Computed values

- ordered Hf0.5Zr0.5O2 (Pc), Mg_Hf–Ta_Hf complex, polar orthorhombic phase, Hf and Zr in alternate (001) planes, charge 0, spin 1/2, about C1 symmetry, nucleus: Ta with 7 O at 1.87 to 2.26 Å, part of the defect, 3.76 Å from the atom with the most spin: HSE06 (remark: transition-metal guests' couplings missed their lab check; the PAW potential made test molecules' isotropic parts too large; the isotropic part lacks core polarization; in a test radical the isotropic part was over 25% off the all-electron value) A(¹⁸¹Ta) principal component (smallest in magnitude) -2.34 MHz, ¹⁸¹Ta hyperfine matrix eigenvalue with the middle absolute value -2.66 MHz, tantalum-181 principal hyperfine parameter of greatest magnitude -3.28 MHz